monoclinic Ag3AlGaPt [Pm] by r2SCAN => DOS within ~0.4 eV of E_F 0.265 states/eV per atom, ΔH_mix relative to Ag4AlGa (Pmc21) and Pt4AlGa (Pmc21) -56.55 meV/atom
Ta4W3Ir [Pmmm], Hf substituting for Ta (next to 8 W), 4.17% Hf by HSE06 => DOS within ~0.4 eV of E_F 0.421 states/eV per atom